formula & symmetry & case & method & remark & result \\
\hline
migration of the cyclic ligand from Ir(cyclo[CCHCHCHCH])* onto the Al/Ir-terminated IrAl(110) surface, leaving a bare Ir adatom & - & - & rev-vdW-DF2 & this method puts whole depositions too far uphill & energy of reaction with all species adsorbed separately 1.21 eV \\
ZrF$_4$(-111) in the β phase & - & reaction Zr(CO)2* + 4 F* → Zr vacancy + ZrF4(CO)2(g) at a top Zr atom (originally bonded to 6 F), lateral cell area of 1.80 nm² & r²SCAN+rVV10 & not checked against measurements; a state may be metastable & etch product desorption energy 2.47 eV \\
Al1 Au1 & P2$_1$/m & Al-on-Au antisite defect, Au site at Wyckoff position 2e, nearest neighbor is Al at 2.59 Å, cell angle β = 92° & LAK + defect scattering theory & not checked against measurements & Tr(Δρ$_0$)/(3c) (c → 0) 7.13 μΩ cm per at.% \\
monoclinic Hf$_{0.5}$Zr$_{0.5}$O$_2$, space group P21/c, doped with iron (6.25% of cation sites) and containing 1.56% compensating oxygen vacancies & - & zero external stress, random alloy modelled by one Hf$_{15}$Zr$_{15}$Fe$_2$O$_{63}$ SQS & DFT (PBEsol) & not checked against measurements & E − E_Pca2_1 -57.4 meV per formula unit \\
BPSG with an atomic ratio B:P:Si = 3:2:14 (modeled as Si$_{28}$B$_6$P$_4$O$_{75}$) & - & one CO2 molecule, guest in the most stable position of one cell, its centre 2.71 Å from the nearest atom of the empty glass, nearest guest–host pair C–O at 2.77 Å & rev-vdW-DF2 on r²SCAN+rVV10 geometries & not checked against measurements; the glass is a bond-switching model & gas insertion energy E$_{ins}$ (w.r.t. the free gas, negative for binding) -0.39 eV \\
O vacancy with added 2 H near the interface of orthorhombic Hf0.5Zr0.5O2(100) on amorphous SiO2 & - & orthorhombic Hf$_{0.5}$Zr$_{0.5}$O$_2$ side, distance to interface 1 = 0.7 Å & TASK & one site in one model; a metastable level in HSE06; the same calculation in HSE06 missed its lab check & (+2/+1) charge transition level above the VBM of orthorhombic Hf$_{0.5}$Zr$_{0.5}$O$_2$ 4.72 eV; (+1/0) charge transition level above the VBM of orthorhombic Hf$_{0.5}$Zr$_{0.5}$O$_2$ 2.82 eV \\
aqueous reaction Si(NHSiH$_3$)$_2$F-NHSiH$_3$ + F⁻ (Si–N cleavage, SiN_x cluster model) & - & 1 M etchant, 3 more waters treated explicitly, associative channel & ωB97M-V/C-PCM//B3LYP-D4 & this method missed its lab check & free energy of adduct intermediate IM3 with respect to the isolated reactants at 25 °C 44.9 kJ/mol; ΔG of adduct intermediate IM4 with respect to the separate reactants at 25 °C 46.0 kJ/mol; fourth transition-state free energy with respect to infinitely separated reactants (silicon–nitrogen bond cleavage, 25 °C) 45.1 kJ/mol; G(product complex) − G(separated reactants) at 25 °C -20.7 kJ/mol \\
gas-phase dissociative ionization e⁻ + phenol → Ph⁺ + OH + 2 e⁻ & - & - & B2GP-PLYP-D3(BJ)//ωB97X-D3(BJ) & this method's mean absolute error is over its lab check's limit & thermodynamic energy threshold E$_{thr}$ at 0 K 12.87 eV \\
reaction Ir(hfac)* → Ir(CF3C(O)CC(CF3)O)* + H* on Ir(211) & - & hfac: hexafluoroacetylacetonate & rev-vdW-DF2 & this method puts whole depositions too far uphill & energy of reaction with all species adsorbed separately -0.21 eV \\
amorphous In-Ga-Zn-O (In:Ga:Zn = 1:3:6) & - & Zn atom (neighbours O at 1.93, 2.00, 2.15 and 2.17 Å; H at 1.73 Å; nearest metal Ga at 2.74 Å; 1.73 Å from the defect) at an O vacancy holding one H (charge 0; as H on metal; the missing O was bonded to 2 Ga and 1 Zn; nearest metals Ga at 1.8 Å, Zn at 2.0 Å, Ga at 2.4 Å, Zn at 2.5 Å and Zn at 3.1 Å) & LAK on r²SCAN geometries & a learned potential made the glass; it may ionize in a larger cell; this form is never the stable one in HSE06 & integrated s spin density within the atom's PAW sphere 0.016 electrons; p spin population ρ$_p$ inside the atom's PAW sphere 0.017 electrons; d-orbital spin population in the atom's PAW sphere 0.010 electrons \\
unsupported 6-cation-layer (001) slab cleaved from ferroelectric o-HfO$_2$ (Pca21) & - & slab at -1.5% equibiaxial strain, polar axis along [001], coverage of 1 OH⁻ (positive face) and 1 H⁺ (negative face) per 25 Å² & r²SCAN+rVV10 & the same calculation in HSE06 missed its lab check; sensitive to the arrangement of H; the k-mesh can miss a band edge & ionization energy from the bulk VBM at the positive polar surface 6.88 eV; depth of the bulk valence band maximum below the vacuum level of the negative polar face 7.22 eV \\
amorphous In-Ga-Zn oxide (In:Ga:Zn = 3:1:1) & - & nearest metal to an H on metal at an O vacancy holding two H (charge 0) & LAK ΔSCF on r²SCAN geometries & not checked against measurements; a learned potential made the glass & avg. ΔBE(Zn 2p) (4 Zn sites, vs. mean Zn BE of the defect-free film) 0.13 eV; Zn 2p CLS (min. of 4 Zn sites, site BE minus average Zn BE in the defect-free film) -0.26 eV; highest Zn 2p core-level shift among 4 Zn sites, relative to the mean Zn 2p binding energy of the defect-free film 0.53 eV; 1σ spread of the Zn 2p core-level binding-energy shift over 4 sites where that atom is Zn 0.34 eV \\
wurtzite beryllium oxide & - & N replacing O, charge state -1 & HSE06 hybrid DFT & - & smallest eigenvalue of the on-site force-constant matrix of N 29.9 eV/Å²; intermediate principal on-site spring constant k$_{mid}$ of nitrogen 31.1 eV/Å²; maximum principal value of the onsite force-constant tensor Φ$_{ii}$ of the nitrogen atom 31.1 eV/Å² \\
aqueous cleavage of the B-N bond of B(NH2)(OH)-NHB(NH2)2 (a cluster model of boron nitride) by HF2⁻ & - & 1 M etchant, 3 more waters treated explicitly, associative channel & ωB97M-V/C-PCM//B3LYP-D4 & this method missed its lab check & fourth transition-state free energy with respect to infinitely separated reactants (boron–nitrogen bond cleavage, 25 °C) 38.6 kJ/mol; G(product complex) − G(separated reactants) at 25 °C -19.0 kJ/mol \\
the aqueous cleavage of the Si-H bond of Si(OH)3-H by water & - & 3 further explicit waters, in pure water, associative path & PBE0-D3(BJ)/SMD//B3LYP-D4 & this method missed its lab check & ΔG of the reactant complex vs. separated reactants (25 °C) 6.3 kJ/mol; free energy of TS1 with respect to the isolated reactants at 25 °C (Si–O formation with 2 H transfers) 81.2 kJ/mol; ΔG(separated reactants → intermediate adduct) at 25 °C 81.5 kJ/mol; Gibbs free energy ΔG at 25 °C of the second transition state, in which the Si–H bond breaks and hydrogen is transferred, referenced to infinitely separated reactants 94.7 kJ/mol; G(product complex) − G(separated reactants) at 25 °C -67.3 kJ/mol \\
GaAs (F-43m) with 6.25% of the Ga atoms replaced by Be (1.4×10²¹ cm⁻³) & - & periodic charge-neutral doping, pristine r2SCAN lattice constants, SOC not included & LAK on r²SCAN geometries & not checked against measurements & dopant scattering strength for holes 0.29 eV from the band edge at scattering vector 0.78 Å⁻¹, as rms matrix element times cell volume 14 eV Å³ \\